Compound, System, Method, Remark, Energy relative to the wurtzite film [meV per formula unit]
"Sc-doped layered hexagonal GaN (33.3% of cation sites, layers held flat)", "clamped to the wurtzite phase's (0001) plane at 0% biaxial strain, one quasi-random Ga32Sc16N48 cell", HSE06 on r²SCAN+rVV10 geometries, not checked against measurements, 329.2
"planar layered-hexagonal AlN, constrained flat", clamped to the wurtzite phase's (0001) plane at 0% biaxial strain, r²SCAN+rVV10, not checked against measurements, 434.9
"Sc-doped layered hexagonal GaN (41.7% of cation sites, layers held flat)", "clamped to the wurtzite phase's (0001) plane at -2% biaxial strain, one quasi-random Ga28Sc20N48 cell", DFT (r2SCAN), not checked against measurements, 392.1
layered hexagonal (held flat) GaN with Y on 33.3% of the cation sites, "clamped to the wurtzite phase's (0001) plane at +1% biaxial strain, one quasi-random Ga32Y16N48 cell", DFT-LDA, not checked against measurements, 280.9
"In-doped layered hexagonal AlN (33.3% of cation sites, layers held flat)", "clamped to the wurtzite phase's (0001) plane at 0% biaxial strain, one quasi-random Al32In16N48 cell", DFT-LDA, not checked against measurements, 513.2
"La-doped layered hexagonal Al0.67Sc0.33N (8.33% of cation sites, layers held flat)", "clamped to the wurtzite phase's (0001) plane at +1% biaxial strain, one quasi-random Al28Sc16La4N48 cell", DFT (PBEsol), not checked against measurements, 205.4
layered hexagonal (held flat) GaN with Gd on 16.7% of the cation sites, "clamped to the wurtzite phase's (0001) plane at 0% biaxial strain, one quasi-random Ga40Gd8N48 cell", r²SCAN+rVV10, not checked against measurements, 459.3
"Ga-doped layered hexagonal Al0.67Sc0.33N (8.33% of cation sites, layers held flat)", "clamped to the wurtzite phase's (0001) plane at +2% biaxial strain, one quasi-random Al28Sc16Ga4N48 cell", HSE06 on r²SCAN+rVV10 geometries, not checked against measurements, 131.0
"B-doped layered hexagonal GaN (8.33% of cation sites, layers held flat)", "clamped to the wurtzite phase's (0001) plane at -3% biaxial strain, one quasi-random Ga44B4N48 cell", DFT (PBEsol), not checked against measurements, 538.8
layered hexagonal (held flat) AlN with Sc on 50% of the cation sites, "clamped to the wurtzite phase's (0001) plane at +2% biaxial strain, one quasi-random Al24Sc24N48 cell", HSE06 on r²SCAN+rVV10 geometries, not checked against measurements, 15.0
"planar layered-hexagonal GaN, constrained flat", clamped to the wurtzite phase's (0001) plane at +1% biaxial strain, HSE06 on r²SCAN+rVV10 geometries, not checked against measurements, 536.4
layered hexagonal (held flat) AlN with Ca on 8.33% of the cation sites and Si on 8.33% of the cation sites, "clamped to the wurtzite phase's (0001) plane at -1% biaxial strain, one quasi-random Al40Ca4Si4N48 cell", DFT (PBEsol), not checked against measurements, 498.7